Calculated properties

r²SCAN predicts that In2Al (I4/mcm) has an interband ε2 (0.5 eV) of 202, an interband ε2 (0.75 eV) of 110, an interband ε2 (1 eV) of 80, an interband ε2 (1.25 eV) of 53, an interband ε2 (1.5 eV) of 36 and an interband ε2 (2 eV) of 18. r²SCAN gives Ca5Ag (Pnma) a nearest neighbours (Ca–Ag) of 3.03 Å. HSE06 predicts that Nb3MoS6 (P6322, no. 182) has a computed least direct gap of 0.10 eV. r2SCAN+U gives iron(II) pyrophosphate (P-1, no. 2) a field gradient Vzz (Fe) of 15.1 ×10²¹ V/m², a field gradient's asymmetry (Fe) of 0.45, a field gradient Vzz (P) of 6.52 ×10²¹ V/m² and a field gradient's asymmetry (P) of 0.02. r2SCAN+U predicts that CuFeIrO6 (P-31c, no. 163) has a net magnetic moment of 0.64 μB per atom. r²SCAN gives Mg2Au6Zn (P42/mnm, no. 136) a states at the Fermi level of 0.24 per eV per atom. r2SCAN shifted to the HSE06 gap gives InAl2F9 (P321) a refractive index at 589 nm (across c) of 1.40 and a refractive index at 589 nm (along c) of 1.41. r²SCAN predicts that UCo2 (Fd-3m, no. 227) has a states at the Fermi level of 0.85 per eV per atom.